Simulation summary

With r2SCAN+rVV10, we obtain for Os(NH3)4(NO)Cl3 (I4mm) an electron effective mass of 3.50 electron masses.

Calculations on the francium potassium silver antimonide Fr3K2AgSb2 (R-3m) with r2SCAN+rVV10 yield an electron effective mass of 0.18 electron masses.

With r2SCAN+rVV10, we obtain for C10H6CaN4O4 (I4_1/amd) an electron effective mass of 4.50 electron masses.

Calculations on FrNb(PO4)2 (C2/m) with r2SCAN yield an electron effective mass of 1.60 electron masses.